Computed values

Formula	Symmetry	Case	Theory	Remark	Result
I overlayer of adatoms on Al-terminated NiAl(100)	-	cell cross-section 1.0 nm^2	r2SCAN+rVV10//rev-vdW-DF2	not checked against measurements	mean formation energy per adsorbate (7.0 per nm², against I2(g)) -2.22 eV; mean formation energy per adsorbate (8.0 per nm², against I2(g)) -1.94 eV; mean formation energy per adsorbate (9.0 per nm², against I2(g)) -1.68 eV
diamond cubic elemental silicon	Fd$\bar{3}$m, no. 227	interstitial Sc atom (Sc$_{\mathrm{i}}$), charge +1, spin 1, about C3v symmetry, nucleus: Si with 4 Si at 2.32 to 2.35 Å, 4.83 Å from the atom with the most spin, mean of 3 alike	DD-PBE0 on HSE06 geometries	the ground state is unsure	net spin on the atom (in its Voronoi cell) 0.006 electrons
amorphous SiO$_{2}$ surface at a coverage of 4.1 Si-CH$_{3}$ groups per nm²	-	C atom (in a molecule with no bond to the surface; bonded to H, 2 C and Hf; one of 5 alike) of intact adsorbed HfCp(NMe2)3, at a coverage of 0.69/nm²	HSE06 ΔSCF on r2SCAN+rVV10 geometries	its lab check passed, but had no case like this; one small patch, and a learned potential made the glass	core-level C 1s binding energy (from the vacuum level of the adsorbate-free surface, calibrated to one measured line) 289.28 eV
W adatom on free-standing monolayer 2H-WSe$_{2}$	-	-	r2SCAN+rVV10	the same atoms are lower as another defect; such values missed their lab check	transition level above valence band (0/-1) 1.40 eV; transition level below conduction band (0/-1) 0.31 eV; transition level relative to the vacuum level (0/-1) -3.95 eV; transition level above valence band (-1/-2) 2.11 eV; transition level below conduction band (-1/-2) -0.40 eV; transition level relative to the vacuum level (-1/-2) -3.24 eV
cyclo[C(CH2CH3)CH2CH2CHCHCH] adsorbed on Mo(321)	-	-	rev-vdW-DF2	this method missed its lab check	adsorption energy (negative if bound) -2.98 eV; formation energy (against CH4(g) and H2(g)) 4.65 eV
hydroxylated monoclinic ZrO2(-111), with 4.5 bridging OH per nm²	-	reaction C5H13O2Si* + H* → C3H8 + C2H6O2Si* at a full inhibitor layer of trimethoxy(propyl)silane (bound by Si(nPr)(OMe)3 + H* → SiC5H13O2* + CH4O; 2.3 per nm²), 1.33 nm² cell	r2SCAN+rVV10	this method missed its lab check on layers' densities and losses; other bonds change too	reaction energy (to the separated products) 0.70 eV
amorphous InGaZnO$_{4}$ with a low mass density of 5.24 g cm⁻³	-	Zn atom (with a share of the trapped electrons; neighbours O at 1.98, 1.99 and 2.02 Å; nearest metal In at 2.66 Å; 4.3 Å from the defect) at interstitial H (charge -1; as a hydroxyl; nearest metals Ga at 2.5 Å, In at 2.6 Å, In at 2.9 Å, Ga at 2.9 Å and In at 3.0 Å)	LAK on r2SCAN geometries	such values missed their lab check; a learned potential made the glass; metals trap two of the electrons, and in HSE06 such forms are almost never as stable as charge +1; includes a lasting rearrangement of the glass	quadrupole coupling C_Q of ⁶⁷Zn 10.7 MHz; field-gradient asymmetry η 0.74
gaseous MgBr(OH)	-	name: bromo(hydroxo)magnesium	PBE0-D3(BJ)//ωB97X-D3(BJ)	not checked against measurements	vertical ionization energy 10.21 eV; adiabatic ionization energy 10.18 eV; vertical electron affinity 0.34 eV; adiabatic electron affinity 0.84 eV; anion vertical detachment energy 1.68 eV
gas-phase reaction BH2Et → BH + C2H6	-	-	ωB97M(2)//PBE0-D3(BJ)	not checked against measurements	reaction enthalpy at 298 K 355.8 kJ/mol
interstitially incorporated Li in amorphous Ta$_{4}$N$_{5}$	-	relaxation started from the biggest holes in the network, averaged over sites	PBEsol on r2SCAN geometries	the same calculation in r2SCAN missed its lab check; a learned potential made the glass; the glass settled further at some sites; single hops understate the barrier to diffusion	barrier of the easiest single hop 1.11 eV; solution energy at the easiest hop's saddle (against bulk Li) -0.07 eV
an isolated pair of neutral In and Xe atoms	-	lowest electronic state found, classical scattering by the repulsive part of the potential, by centre-of-mass energy	scalar-relativistic PBE0	not checked against measurements	momentum-transfer cross section (at 100 eV) 5.88 Å²; momentum-transfer cross section (at 300 eV) 3.71 Å²; momentum-transfer cross section (at 1000 eV) 2.11 Å²; momentum-transfer cross section (at 3000 eV) 1.13 Å²
transition state for the gas-phase addition reaction MoO$_{2}$Br$_{2}$ + NH$_{3}$ → Mo(NH$_{2}$O)(OH)Br$_{2}$	-	triplet pathway, step 1 of 2	ωB97X-D3(BJ)	-	H-N distance (bond that the reaction breaks) 1.01 Å; H-N Mayer bond order (bond that the reaction breaks) 0.97; H-O distance (bond that the reaction forms) 2.15 Å; H-O Mayer bond order (bond that the reaction forms) 0.00; N-O distance (bond that the reaction forms) 4.15 Å; N-O Mayer bond order (bond that the reaction forms) 0.00